Calculated properties

[r²SCAN on r²SCAN+rVV10 geometries] HfS2 (P-3m1) with P on 1.04% of the S sites (3.1×10²⁰ cm⁻³), bulk layered crystal, periodic array of neutral dopants, at the undoped r2SCAN+rVV10 lattice, no spin-orbit coupling (remark: not checked against measurements): proportion of the CBM wavefunction residing on P = 0.1 %, difference in conduction band edge energy between spin channels (minority minus majority) = 0.005 eV